Relaxed structures from a DFT study of interstitial Si near the interface of Si4O5N2 on Si(001)

They can include metastable forms and reference structures, such as a clean host or a free molecule. Learned potentials proposed many of the starting structures, and made any amorphous part.

A periodic cell (H6N22O54Si155), relaxed in r2SCAN:
237
Lattice="11.5491 0 0 0 11.5491 0 -0.5436 -0.5228 28.8671" pbc="T T T"
O 10.858 7.337 0.137
O 3.277 11.338 0.344
O 0.377 11.369 0.31
Si 9.253 3.837 0.539
Si 10.281 11.422 0.503
O 5.081 6.036 0.595
Si 4.92 11.268 0.639
Si 2.141 3.571 0.702
Si 4.524 7.556 0.661
Si 5.121 3.278 0.839
Si 9.434 7.477 1.016
Si 2.232 7.606 1.044
Si 1.821 11.369 1.141
Si 9.541 1.8 1.81
O 5.538 8.086 1.825
Si 5.434 5.243 2.03
Si 9.542 9.6 1.982
Si 1.779 5.544 2.058
Si 5.464 1.466 2.154
Si 9.385 5.52 2.202
Si 1.818 1.835 2.27
Si 5.525 9.674 2.285
Si 1.8 9.445 2.403
Si 7.571 1.733 3.27
Si 11.328 1.871 3.427
Si 7.384 5.606 3.39
Si 11.387 5.573 3.442
Si 7.604 9.666 3.399
Si 3.643 5.58 3.527
Si 11.325 9.476 3.537
Si 3.686 1.735 3.657
Si 3.686 9.586 3.747
Si 7.495 3.668 4.736
Si 7.499 7.613 4.696
Si 7.578 -0.051 4.829
Si 11.354 -0.082 4.805
Si 11.351 7.516 4.824
Si 3.7 3.704 4.932
Si 11.371 3.718 4.873
Si 3.702 7.536 4.884
Si 3.644 -0.089 5.073
Si 9.405 7.553 6.142
Si 5.663 -0.101 6.241
Si 9.472 -0.086 6.211
Si 1.746 3.704 6.247
Si 5.65 3.693 6.226
Si 9.411 3.722 6.175
Si 1.74 7.558 6.192
Si 5.65 7.576 6.187
Si 1.668 -0.092 6.27
Si 9.431 5.655 7.547
Si 1.721 9.495 7.547
Si 9.453 9.497 7.523
Si 1.738 1.805 7.627
Si 5.642 1.792 7.612
Si 9.462 1.817 7.586
Si 1.76 5.656 7.581
Si 5.663 5.651 7.558
Si 5.636 9.499 7.563
Si 3.697 1.783 8.939
Si 3.714 5.663 8.921
Si 11.374 5.669 8.927
Si 3.667 9.519 8.88
Si 7.554 9.513 8.928
Si 11.374 9.509 8.915
Si -0.17 1.81 8.97
Si 7.553 1.791 8.968
Si 7.551 5.664 8.954
Si -0.145 -0.134 10.32
Si 3.688 -0.144 10.295
Si 7.551 -0.135 10.337
Si -0.142 3.74 10.291
Si 3.712 3.715 10.273
Si 7.553 3.727 10.288
Si -0.145 7.616 10.288
Si 3.688 7.622 10.266
Si 7.558 7.606 10.299
Si 1.797 3.701 11.644
Si 5.631 3.737 11.639
Si 9.481 3.711 11.617
Si 9.495 7.641 11.645
Si 5.61 7.684 11.626
Si 1.795 -0.142 11.699
Si 5.594 -0.134 11.679
Si 9.492 -0.125 11.693
Si 1.782 7.589 11.672
Si 5.569 5.734 12.888
Si 9.53 5.663 12.878
Si 5.611 1.806 13.006
Si 9.504 1.82 13.024
Si 1.794 5.62 12.989
Si 1.79 1.796 13.059
Si 1.844 9.492 13.098
Si 5.656 9.544 13.127
Si 9.491 9.525 13.094
Si 7.56 5.834 14.071
Si 7.554 1.801 14.335
Si -0.16 5.494 14.297
Si -0.144 1.747 14.43
Si 3.729 1.876 14.422
Si 3.721 5.708 14.357
Si -0.107 9.434 14.424
Si 3.757 9.487 14.547
Si 7.6 9.666 14.532
Si 7.383 3.906 15.295
Si -0.064 7.404 15.619
Si 7.59 7.598 15.636
Si -0.14 -0.202 15.795
Si 3.826 -0.036 15.776
Si -0.202 3.636 15.843
Si 3.672 3.836 15.802
Si 3.738 7.511 15.924
Si 7.724 0.086 15.997
Si 9.134 3.87 16.743
Si 5.7 4.501 16.835
Si 9.539 7.073 16.838
Si 1.825 0.253 16.927
H 1.783 1.754 16.948
Si 5.803 6.856 16.947
Si 1.745 4.373 17.119
Si 1.724 6.856 17.052
Si 5.712 0.178 17.219
N 9.329 5.418 17.443
Si 9.727 -0.065 17.475
O 8.387 2.792 17.795
O 5.708 10.348 18.142
N 5.698 1.527 18.377
O 6.184 4.087 18.395
O 9.53 10.168 18.417
O 6.26 7.05 18.518
O 1.451 7.583 18.516
N 9.832 7.562 18.49
O 10.22 1.08 18.564
Si 6.993 2.692 18.631
O 1.969 3.781 18.651
O 3.545 9.005 18.838
Si 9.689 5.939 19.016
Si 1.926 0.006 19.224
Si 4.599 10.125 19.305
Si 9.464 8.904 19.438
N 3.662 0.024 19.459
O 11.046 5.253 19.591
Si 2.151 8.582 19.613
Si 4.59 1.442 19.744
N 1.052 1.423 19.864
Si 7.135 7.065 19.884
N 1.297 10.091 19.924
Si 1.888 2.93 20.041
N 7.873 8.633 20.035
Si 10.878 1.279 20.05
O 7.48 2.293 20.117
N 8.409 5.863 20.142
N 3.475 2.535 20.582
O 5.394 9.662 20.649
O 10.521 8.993 20.717
O 7.537 -0.351 20.76
O 10.663 -0.052 20.931
O 10.136 2.435 20.935
H 6.124 6.893 20.931
Si 0.212 5.232 21.049
Si 6.993 9.698 21.021
O 1.06 3.838 21.124
Si 0.033 10.18 21.102
Si 7.07 1.14 21.21
N 5.395 1.201 21.298
O 1.315 6.373 21.331
Si 2.819 7.042 21.342
Si 8.813 5.511 21.773
H 2.965 0.432 22.028
Si 3.89 1.572 22.045
N 10.512 5.622 22.145
O 8.407 4.013 22.22
Si 9.202 2.599 22.283
O 8.016 1.501 22.466
O 7.947 6.582 22.622
O 7.211 9.21 22.568
O 0.694 10.29 22.589
Si 7.126 7.778 23.332
O 5.537 7.42 23.398
O 3.914 2.004 23.618
O 10.109 2.482 23.604
H 1.493 5.388 23.685
Si 10.812 6.102 23.769
O 10.633 7.726 23.972
Si 0.996 10.839 24.111
O 2.479 -0.092 24.389
H 6.974 4.361 24.396
N 0.747 5.473 24.365
O 3.128 8.071 24.36
O -0.018 0.487 24.484
O 9.558 5.496 24.597
Si 4.618 7.512 24.723
Si 3.538 1.036 24.91
Si 10.484 1.634 24.923
N 7.737 7.744 24.939
N 0.791 9.433 25.078
N 7 4.953 25.215
Si 10.803 8.715 25.261
O 4.878 0.29 25.429
O 4.5 6.037 25.422
Si 8.267 6.084 25.377
O 9.709 9.889 25.407
O 9.21 0.907 25.619
Si 2.102 8.481 25.581
N 5.289 8.645 25.83
O -0.457 2.69 25.977
Si 1.258 5.545 26.011
Si 6.975 8.845 26.049
N 7.221 10.565 26.035
O 2.974 1.958 26.117
Si 5.634 5.157 26.216
Si 8.861 11.003 26.243
O 1.78 7.057 26.291
O 2.387 4.464 26.441
O 10.804 7.841 26.619
Si 5.89 -0.058 26.665
O 2.865 9.405 26.657
N 5.016 3.677 26.825
Si 3.325 3.279 27.03
N -0.104 5.22 27.011
N 8.752 6.162 26.999
Si 4.365 9.139 27.18
O 6.455 1.321 27.314
Si -0.459 3.564 27.333
Si 10.361 6.492 27.411
O 6.194 6.062 27.455
O 7.359 8.402 27.573
O 9.203 10.975 27.834
N 5.037 10.568 27.881
Si 6.004 2.76 27.954
Si 7.526 6.824 27.998
O 9.73 3.483 28.165
O 4.291 7.928 28.232
O 0.606 2.848 28.301
O 7.316 3.485 28.563
H 1.148 7.318 28.563
N 3.112 2.967 28.742

A periodic cell (H6N22O54Si155, charge +1, net moment 1 μB), relaxed in r2SCAN:
237
Lattice="11.5491 0 0 0 11.5491 0 -0.5436 -0.5228 28.8671" pbc="T T T"
O 10.856 7.335 0.139
O 0.374 11.366 0.325
O 3.276 11.339 0.361
Si 9.25 3.838 0.532
Si 10.276 11.423 0.5
O 5.08 6.033 0.602
Si 4.921 11.272 0.635
Si 2.137 3.568 0.697
Si 4.527 7.555 0.661
Si 5.116 3.273 0.831
Si 9.43 7.475 1.01
Si 2.233 7.603 1.04
Si 1.817 11.369 1.147
Si 9.538 1.802 1.813
O 5.541 8.087 1.826
Si 5.434 5.238 2.031
Si 9.534 9.597 1.983
Si 1.778 5.542 2.064
Si 5.466 1.469 2.16
Si 9.384 5.52 2.202
Si 1.813 1.839 2.281
Si 5.523 9.671 2.293
Si 1.796 9.435 2.41
Si 7.571 1.734 3.273
Si 11.323 1.873 3.429
Si 7.385 5.602 3.391
Si 11.384 5.571 3.441
Si 7.601 9.667 3.405
Si 3.641 5.572 3.528
Si 11.317 9.48 3.536
Si 3.685 1.733 3.657
Si 3.678 9.581 3.751
Si 7.495 3.668 4.74
Si 7.499 7.611 4.697
Si 7.578 -0.051 4.835
Si 11.352 -0.083 4.812
Si 11.352 7.515 4.825
Si 3.698 3.7 4.939
Si 11.368 3.72 4.879
Si 3.703 7.528 4.889
Si 3.645 11.454 5.079
Si 9.403 7.555 6.141
Si 5.664 -0.1 6.246
Si 9.469 -0.084 6.216
Si 1.744 3.703 6.25
Si 5.65 3.692 6.229
Si 9.41 3.722 6.177
Si 1.738 7.559 6.192
Si 5.65 7.575 6.189
Si 1.666 -0.091 6.273
Si 9.433 5.656 7.546
Si 1.726 9.494 7.549
Si 9.454 9.496 7.524
Si 1.739 1.806 7.631
Si 5.642 1.793 7.616
Si 9.463 1.819 7.589
Si 1.76 5.655 7.583
Si 5.66 5.65 7.56
Si 5.636 9.498 7.565
Si 3.697 1.784 8.942
Si 3.714 5.665 8.921
Si 11.373 5.672 8.926
Si 3.669 9.52 8.882
Si 7.554 9.514 8.928
Si 11.373 9.511 8.914
Si 7.553 1.791 8.969
Si 11.378 1.811 8.971
Si 7.551 5.666 8.952
Si -0.142 -0.133 10.318
Si 3.69 -0.143 10.296
Si 7.553 -0.134 10.335
Si -0.139 3.741 10.289
Si 3.712 3.717 10.272
Si 7.553 3.729 10.285
Si -0.141 7.616 10.286
Si 3.689 7.622 10.266
Si 7.559 7.606 10.296
Si 1.797 3.704 11.644
Si 5.632 3.74 11.637
Si 9.482 3.712 11.614
Si 9.495 7.644 11.642
Si 5.612 7.686 11.626
Si 1.795 -0.141 11.699
Si 5.596 -0.133 11.679
Si 9.494 -0.124 11.689
Si 1.783 7.592 11.672
Si 5.568 5.735 12.885
Si 9.533 5.665 12.873
Si 5.614 1.808 13.003
Si 9.508 1.82 13.018
Si 1.797 5.624 12.986
Si 1.793 1.797 13.055
Si 1.847 9.493 13.098
Si 5.658 9.546 13.125
Si 9.494 9.526 13.09
Si 7.562 5.837 14.069
Si 7.558 1.802 14.334
Si -0.158 5.495 14.297
Si -0.143 1.747 14.429
Si 3.73 1.878 14.422
Si 3.721 5.711 14.357
Si -0.107 9.435 14.424
Si 3.759 9.49 14.547
Si 7.602 9.669 14.53
Si 7.385 3.907 15.29
Si -0.061 7.405 15.617
Si 7.593 7.6 15.632
Si -0.137 -0.201 15.792
Si 3.828 -0.034 15.775
Si -0.198 3.637 15.839
Si 3.675 3.837 15.799
Si 3.741 7.515 15.923
Si 7.726 0.088 15.995
Si 9.135 3.869 16.743
Si 5.704 4.504 16.834
Si 9.541 7.072 16.839
Si 1.827 0.255 16.927
H 1.78 1.756 16.939
Si 5.807 6.86 16.947
Si 1.749 4.373 17.121
Si 1.725 6.857 17.053
Si 5.713 0.18 17.221
N 9.331 5.417 17.439
Si 9.731 -0.065 17.479
O 8.388 2.79 17.788
O 5.709 10.348 18.135
N 5.699 1.529 18.374
O 6.19 4.088 18.389
O 9.532 10.166 18.412
O 6.265 7.051 18.515
O 1.449 7.586 18.512
N 9.832 7.562 18.488
O 10.223 1.081 18.562
Si 6.996 2.691 18.631
O 1.972 3.779 18.648
O 3.546 9.005 18.834
Si 9.69 5.938 19.017
Si 1.929 0.009 19.226
Si 4.601 10.124 19.303
Si 9.465 8.904 19.438
N 3.665 0.024 19.455
O 11.048 5.255 19.587
Si 2.151 8.586 19.609
Si 4.592 1.443 19.744
N 1.054 1.424 19.862
Si 7.136 7.066 19.885
N 1.298 10.093 19.921
Si 1.891 2.93 20.042
N 7.874 8.633 20.034
Si 10.88 1.28 20.051
O 7.483 2.292 20.115
N 8.41 5.863 20.14
N 3.478 2.536 20.581
O 5.396 9.661 20.645
O 10.524 8.992 20.713
O 7.539 -0.351 20.758
O 10.665 -0.052 20.929
O 10.139 2.436 20.934
H 6.123 6.893 20.929
Si 0.213 5.232 21.047
Si 6.995 9.699 21.021
O 1.062 3.84 21.121
Si 0.033 10.18 21.101
Si 7.074 1.14 21.21
N 5.398 1.201 21.297
O 1.319 6.373 21.327
Si 2.813 7.056 21.351
Si 8.814 5.511 21.772
H 2.967 0.433 22.027
Si 3.893 1.573 22.045
N 10.514 5.623 22.142
O 8.408 4.013 22.219
Si 9.204 2.6 22.283
O 8.02 1.5 22.465
O 7.947 6.583 22.62
O 7.21 9.21 22.567
O 0.695 10.287 22.588
Si 7.125 7.778 23.33
O 5.536 7.419 23.399
O 3.916 2.003 23.62
O 10.112 2.483 23.603
H 1.488 5.361 23.685
Si 10.812 6.1 23.768
O 10.634 7.723 23.975
Si 0.996 10.837 24.11
O 2.48 -0.096 24.389
H 6.969 4.361 24.396
N 0.745 5.47 24.366
O 3.126 8.072 24.363
O -0.018 0.485 24.484
O 9.557 5.494 24.596
Si 4.617 7.512 24.722
Si 3.537 1.032 24.908
Si 10.485 1.633 24.92
N 7.736 7.743 24.938
N 0.79 9.433 25.08
N 6.998 4.952 25.215
Si 10.802 8.714 25.262
O 4.876 0.288 25.433
O 4.497 6.038 25.424
Si 8.266 6.082 25.373
O 9.707 9.888 25.408
O 9.211 0.908 25.62
Si 2.099 8.481 25.583
N 5.288 8.645 25.831
O -0.453 2.687 25.977
Si 1.256 5.545 26.01
Si 6.976 8.844 26.048
N 7.221 10.565 26.038
O 2.972 1.953 26.117
Si 5.631 5.158 26.213
Si 8.862 11.004 26.239
O 1.777 7.057 26.295
O 2.383 4.463 26.446
O 10.802 7.843 26.623
Si 5.891 -0.058 26.664
O 2.862 9.403 26.664
N 5.012 3.676 26.825
Si 3.323 3.276 27.022
N -0.106 5.22 27.013
N 8.75 6.16 26.998
Si 4.364 9.138 27.177
O 6.457 1.319 27.317
Si -0.465 3.564 27.328
Si 10.358 6.492 27.41
O 6.189 6.059 27.459
O 7.356 8.402 27.574
O 9.205 10.978 27.834
Si 6.002 2.759 27.948
N 5.035 10.569 27.884
Si 7.522 6.822 27.992
O 9.721 3.48 28.157
O 4.292 7.933 28.238
O 0.591 2.848 28.31
O 7.305 3.486 28.573
H 1.144 7.317 28.563
N 3.107 2.962 28.742

A periodic cell (H6N22O54Si155, charge -1, net moment 1 μB), relaxed in r2SCAN:
237
Lattice="11.5491 0 0 0 11.5491 0 -0.5436 -0.5228 28.8671" pbc="T T T"
O 10.856 7.337 0.136
O 3.274 11.335 0.332
O 0.381 11.364 0.293
Si 9.251 3.834 0.545
Si 10.286 11.422 0.504
O 5.082 6.035 0.592
Si 4.917 11.269 0.641
Si 2.144 3.57 0.702
Si 4.522 7.553 0.657
Si 5.124 3.278 0.842
Si 9.433 7.478 1.021
Si 2.232 7.604 1.045
Si 1.82 11.367 1.135
Si 9.539 1.796 1.808
O 5.543 8.09 1.809
Si 5.435 5.243 2.031
Si 9.542 9.602 1.982
Si 1.776 5.541 2.056
Si 5.463 1.464 2.152
Si 9.382 5.519 2.203
Si 1.816 1.834 2.264
Si 5.527 9.675 2.283
Si 1.8 9.446 2.402
Si 7.57 1.734 3.264
Si 11.328 1.868 3.423
Si 7.381 5.608 3.391
Si 11.384 5.573 3.441
Si 7.604 9.665 3.398
Si 3.641 5.578 3.524
Si 11.326 9.475 3.537
Si 3.684 1.736 3.652
Si 3.687 9.585 3.744
Si 7.49 3.668 4.736
Si 7.501 7.614 4.7
Si 7.58 -0.051 4.828
Si 11.356 -0.083 4.808
Si 11.35 7.515 4.827
Si 3.697 3.703 4.931
Si 11.368 3.716 4.87
Si 3.7 7.535 4.885
Si 3.647 -0.089 5.071
Si 9.405 7.552 6.146
Si 5.664 -0.101 6.241
Si 9.472 -0.088 6.212
Si 1.743 3.704 6.246
Si 5.647 3.696 6.227
Si 9.408 3.721 6.173
Si 1.738 7.558 6.194
Si 5.649 7.577 6.188
Si 1.672 -0.096 6.27
Si 9.434 5.653 7.545
Si 1.723 9.493 7.549
Si 9.453 9.496 7.523
Si 1.739 1.805 7.625
Si 5.64 1.794 7.609
Si 9.461 1.817 7.583
Si 1.758 5.654 7.579
Si 5.659 5.652 7.557
Si 5.635 9.5 7.562
Si 3.696 1.782 8.939
Si 3.712 5.663 8.923
Si 11.375 5.667 8.928
Si 3.668 9.517 8.886
Si 7.554 9.513 8.928
Si 11.374 9.509 8.916
Si 7.553 1.79 8.965
Si 11.378 1.808 8.968
Si 7.55 5.664 8.951
Si -0.147 -0.133 10.322
Si 3.688 -0.144 10.299
Si 7.55 -0.135 10.338
Si -0.138 3.737 10.292
Si 3.712 3.715 10.274
Si 7.553 3.726 10.286
Si -0.144 7.614 10.29
Si 3.687 7.619 10.273
Si 7.558 7.606 10.298
Si 1.798 3.698 11.645
Si 5.632 3.736 11.636
Si 9.482 3.709 11.614
Si 9.495 7.642 11.642
Si 5.612 7.683 11.627
Si 1.793 -0.142 11.699
Si 5.593 -0.134 11.68
Si 9.491 -0.124 11.693
Si 1.781 7.589 11.672
Si 5.571 5.731 12.888
Si 9.53 5.663 12.875
Si 5.611 1.806 13.005
Si 9.504 1.82 13.025
Si 1.795 5.62 12.988
Si 1.793 1.794 13.062
Si 1.843 9.492 13.096
Si 5.656 9.544 13.128
Si 9.49 9.525 13.094
Si 7.562 5.831 14.073
Si 7.554 1.802 14.337
Si -0.16 5.493 14.297
Si -0.144 1.747 14.433
Si 3.733 1.876 14.426
Si 3.722 5.707 14.358
Si -0.107 9.434 14.424
Si 3.755 9.487 14.548
Si 7.6 9.665 14.535
Si 7.383 3.904 15.3
Si -0.064 7.404 15.619
Si 7.59 7.595 15.637
Si -0.14 -0.202 15.795
Si 3.828 -0.037 15.779
Si -0.2 3.638 15.845
Si 3.673 3.836 15.805
Si 3.738 7.511 15.924
Si 7.726 0.084 15.996
Si 9.136 3.869 16.744
Si 5.7 4.502 16.838
Si 9.539 7.073 16.836
Si 1.825 0.253 16.927
Si 5.803 6.854 16.946
H 1.779 1.754 16.964
Si 1.723 6.856 17.048
Si 1.746 4.377 17.118
Si 5.715 0.178 17.218
N 9.329 5.418 17.445
Si 9.728 -0.065 17.472
O 8.391 2.797 17.805
O 5.714 10.353 18.151
N 5.7 1.527 18.381
O 6.183 4.088 18.402
O 9.533 10.171 18.424
O 6.26 7.053 18.52
O 1.445 7.594 18.509
N 9.831 7.562 18.492
O 10.22 1.079 18.567
Si 6.994 2.693 18.633
O 1.967 3.783 18.653
O 3.546 9.009 18.838
Si 9.689 5.939 19.015
Si 1.926 0.005 19.223
Si 4.6 10.127 19.307
Si 9.465 8.904 19.438
N 3.662 0.025 19.465
O 11.044 5.254 19.595
Si 2.153 8.579 19.611
Si 4.59 1.443 19.744
N 1.053 1.423 19.869
Si 7.135 7.067 19.883
N 1.3 10.09 19.928
Si 10.879 1.278 20.049
Si 1.887 2.932 20.041
N 7.874 8.634 20.038
O 7.479 2.294 20.122
N 8.409 5.864 20.143
N 3.474 2.536 20.584
O 10.521 8.993 20.72
O 5.394 9.662 20.653
O 7.536 -0.351 20.766
O 10.665 -0.052 20.933
O 10.136 2.433 20.937
H 6.128 6.895 20.933
Si 6.993 9.698 21.022
O 1.06 3.84 21.126
Si 0.213 5.235 21.05
Si 0.034 10.18 21.102
Si 7.069 1.141 21.212
N 5.394 1.201 21.302
O 1.309 6.379 21.337
Si 2.828 7.025 21.316
Si 8.813 5.511 21.772
H 2.962 0.433 22.031
Si 3.888 1.573 22.044
N 10.511 5.62 22.147
O 8.406 4.012 22.222
Si 9.201 2.599 22.282
O 8.015 1.501 22.469
O 7.947 6.58 22.623
O 7.211 9.209 22.57
O 0.69 10.294 22.593
Si 7.125 7.776 23.332
O 5.536 7.418 23.398
O 3.913 2.005 23.618
O 10.109 2.478 23.602
H 1.498 5.425 23.685
Si 10.811 6.104 23.769
O 10.63 7.728 23.971
Si 0.994 10.84 24.114
O 2.478 -0.091 24.39
H 6.976 4.362 24.394
N 0.747 5.478 24.364
O 3.127 8.068 24.359
O -0.017 0.489 24.493
O 9.559 5.497 24.598
Si 4.618 7.511 24.722
Si 3.537 1.037 24.911
Si 10.48 1.635 24.926
N 7.737 7.744 24.938
N 0.79 9.432 25.078
N 7 4.954 25.212
Si 10.802 8.715 25.261
O 4.877 0.288 25.427
O 4.502 6.036 25.42
Si 8.268 6.084 25.378
O 9.709 9.89 25.405
O 9.206 0.905 25.616
Si 2.103 8.482 25.58
N 5.288 8.645 25.827
O -0.468 2.695 25.978
Si 1.258 5.545 26.012
Si 6.973 8.844 26.049
N 7.22 10.564 26.032
O 2.974 1.96 26.115
Si 5.635 5.155 26.216
Si 8.859 11.002 26.245
O 1.781 7.058 26.29
O 2.39 4.466 26.436
O 10.803 7.84 26.617
Si 5.887 -0.06 26.666
O 2.866 9.409 26.65
N 5.017 3.675 26.821
Si 3.327 3.28 27.032
N -0.103 5.221 27.009
N 8.753 6.162 26.998
Si 4.364 9.138 27.179
O 6.453 1.32 27.308
Si -0.457 3.565 27.337
Si 10.361 6.492 27.413
O 6.196 6.063 27.452
O 7.358 8.402 27.57
O 9.203 10.975 27.833
N 5.036 10.565 27.879
Si 6.005 2.759 27.956
Si 7.527 6.824 28.001
O 9.741 3.489 28.179
O 4.282 7.919 28.219
O 0.622 2.849 28.286
O 7.325 3.483 28.544
H 1.147 7.321 28.565
N 3.117 2.968 28.74

A periodic cell (H6N22O54Si155, charge +2), relaxed in r2SCAN:
237
Lattice="11.5491 0 0 0 11.5491 0 -0.5436 -0.5228 28.8671" pbc="T T T"
O 10.892 7.312 0.175
O 0.376 11.367 0.328
O 3.287 11.339 0.359
Si 10.279 11.45 0.513
Si 9.272 3.857 0.554
O 5.109 6.032 0.6
Si 4.556 7.554 0.648
Si 4.934 11.277 0.628
Si 2.163 3.567 0.665
Si 5.15 3.282 0.822
Si 9.449 7.474 1.012
Si 2.258 7.601 1.027
Si 1.826 11.366 1.136
Si 9.547 1.815 1.834
O 5.561 8.091 1.819
Si 5.449 5.242 2.033
Si 1.784 5.539 2.048
Si 9.535 9.601 1.98
Si 5.477 1.474 2.156
Si 9.378 5.531 2.225
Si 1.819 1.844 2.265
Si 5.528 9.671 2.295
Si 1.801 9.427 2.4
Si 7.575 1.733 3.276
Si 11.338 1.875 3.429
Si 7.383 5.603 3.406
Si 11.393 5.567 3.434
Si 7.605 9.666 3.405
Si 3.641 5.561 3.515
Si 11.321 9.477 3.525
Si 3.688 1.728 3.642
Si 3.676 9.569 3.744
Si 7.492 3.663 4.744
Si 7.495 7.612 4.703
Si 7.579 -0.055 4.834
Si 11.356 7.511 4.821
Si 11.359 11.459 4.806
Si 3.694 3.692 4.932
Si 11.373 3.719 4.879
Si 3.699 7.513 4.885
Si 3.643 11.444 5.067
Si 9.402 7.543 6.133
Si 5.658 -0.113 6.233
Si 9.47 -0.094 6.205
Si 1.744 3.691 6.246
Si 5.643 3.679 6.222
Si 9.41 3.711 6.169
Si 1.735 7.545 6.19
Si 5.642 7.563 6.185
Si 1.667 -0.105 6.266
Si 9.426 5.641 7.538
Si 1.723 9.481 7.547
Si 9.45 9.485 7.511
Si 1.734 1.79 7.624
Si 5.628 1.778 7.602
Si 9.46 1.806 7.576
Si 1.751 5.638 7.581
Si 5.648 5.635 7.553
Si 5.626 9.487 7.556
Si 3.688 1.761 8.931
Si 7.543 1.766 8.941
Si 3.705 5.645 8.916
Si 7.54 5.643 8.94
Si 11.359 5.645 8.921
Si 3.664 9.504 8.879
Si 7.546 9.498 8.909
Si 11.362 9.495 8.902
Si 11.369 1.787 8.959
Si -0.156 -0.153 10.305
Si 3.682 -0.159 10.292
Si 7.541 -0.15 10.312
Si -0.158 3.708 10.283
Si 3.696 3.692 10.259
Si 7.535 3.694 10.26
Si -0.156 7.594 10.265
Si 3.678 7.602 10.255
Si 7.546 7.589 10.27
Si 1.782 3.671 11.632
Si 5.619 3.698 11.619
Si 9.45 3.651 11.6
Si 9.477 7.616 11.618
Si 5.606 7.669 11.607
Si 1.776 -0.163 11.685
Si 5.594 -0.15 11.668
Si 9.472 -0.148 11.671
Si 1.762 7.572 11.651
Si 9.5 5.618 12.819
Si 5.563 5.702 12.838
Si 1.777 5.601 12.95
Si 1.77 1.765 13.047
Si 5.595 1.78 13.009
Si 9.47 1.769 13.035
Si 1.827 9.47 13.074
Si 5.648 9.528 13.105
Si 9.469 9.502 13.059
Si 7.547 5.784 14.047
Si -0.201 5.434 14.235
Si 3.72 5.683 14.297
Si -0.165 1.711 14.433
Si 7.518 1.744 14.382
Si 3.7 1.828 14.425
Si -0.138 9.424 14.391
Si 3.743 9.472 14.514
Si 7.59 9.623 14.52
Si 7.372 3.875 15.297
Si -0.107 7.359 15.499
Si 7.582 7.546 15.601
Si 3.643 3.82 15.732
Si -0.16 -0.235 15.794
Si 3.772 -0.086 15.793
Si -0.224 3.617 15.82
Si 3.774 7.485 15.847
Si 7.655 -0.003 16.039
Si 9.115 3.868 16.784
Si 5.656 4.453 16.803
Si 9.542 7.064 16.821
Si 5.811 6.809 16.942
Si 1.713 6.911 16.89
Si 1.78 0.192 16.99
H 1.746 1.69 16.967
Si 1.739 4.391 17.067
Si 5.615 -0.022 17.3
Si 9.708 -0.042 17.481
N 9.392 5.414 17.463
O 8.334 2.762 17.779
O 1.382 7.973 18.095
O 5.407 10.122 18.173
O 6.078 3.962 18.343
N 5.684 1.354 18.416
N 9.829 7.635 18.437
O 9.48 10.226 18.441
O 10.254 1.116 18.528
O 2.037 3.696 18.522
O 6.306 6.98 18.493
Si 6.932 2.603 18.615
Si 9.799 6.012 19.02
Si 1.867 -0.035 19.32
Si 9.411 8.94 19.429
O 3.42 8.698 19.467
Si 4.449 9.947 19.505
N 3.587 -0.095 19.568
O -0.343 5.488 19.594
Si 1.8 8.446 19.585
Si 4.569 1.318 19.783
N 1.06 1.469 19.904
Si 7.162 7.057 19.877
Si 10.884 1.327 20.036
Si 1.94 2.998 19.996
N 7.82 8.659 20.006
N 1.184 10.04 19.994
O 7.428 2.309 20.114
N 8.503 5.928 20.124
N 3.503 2.504 20.553
O 1.328 7.23 20.556
O 7.573 -0.318 20.804
O 10.388 9.048 20.763
O 5.418 9.693 20.774
O 10.622 0.011 20.927
O 10.159 2.507 20.884
H 6.154 6.833 20.915
O 1.296 4.174 20.956
Si 0.555 5.766 20.997
Si 7.018 9.731 21.056
Si 7.07 1.169 21.239
Si -0.076 10.209 21.16
N 5.388 1.145 21.339
Si 8.984 5.641 21.741
H 2.921 0.491 22.071
Si 3.891 1.591 22.059
N 10.683 5.919 22.081
O 8.612 4.143 22.225
Si 9.265 2.671 22.253
O 8.024 1.631 22.457
O 8.033 6.646 22.596
O 7.286 9.247 22.595
O 0.585 10.353 22.646
Si 1.904 5.567 22.998
Si 7.186 7.804 23.323
H 3.202 4.96 23.406
O 5.591 7.428 23.384
O 3.937 2.041 23.631
O 10.187 2.465 23.557
Si 10.859 6.231 23.755
O 10.667 7.815 24.074
Si 1.002 10.881 24.144
N 0.847 5.589 24.338
O 2.502 -0.07 24.378
H 7.043 4.375 24.387
O 3.167 8.033 24.359
O 9.628 5.534 24.545
O 0.025 0.529 24.601
Si 4.683 7.524 24.716
Si 3.559 1.052 24.906
Si 10.491 1.674 24.924
N 7.784 7.758 24.936
N 0.848 9.476 25.121
N 7.075 4.959 25.212
O 4.892 0.299 25.438
O 4.573 6.054 25.427
Si 8.337 6.103 25.352
Si 10.86 8.787 25.36
O 9.759 9.949 25.485
O 9.203 0.964 25.616
Si 2.157 8.508 25.578
N 5.341 8.661 25.823
O 11.049 2.778 25.962
Si 1.308 5.581 26.026
Si 7.029 8.863 26.04
N 7.249 10.586 26.039
O 2.998 1.973 26.119
Si 5.704 5.163 26.207
O 1.812 7.092 26.303
Si 8.872 11.066 26.261
O 2.431 4.487 26.425
Si 5.912 -0.049 26.66
O 10.866 7.915 26.721
O 2.93 9.421 26.651
N 5.058 3.689 26.817
Si 3.366 3.295 27.01
N -0.05 5.257 27.021
N 8.821 6.189 26.979
Si 4.422 9.138 27.175
O 6.481 1.323 27.319
Si -0.435 3.607 27.334
Si 10.415 6.527 27.436
O 6.254 6.054 27.463
O 7.402 8.416 27.569
O 9.191 -0.481 27.862
Si 6.041 2.767 27.939
N 5.072 10.57 27.893
Si 7.581 6.835 27.974
O 9.801 3.555 28.242
O 4.333 7.924 28.225
O 0.651 2.848 28.251
O 7.359 3.481 28.546
H 1.172 7.324 28.551
N 3.145 2.98 28.734
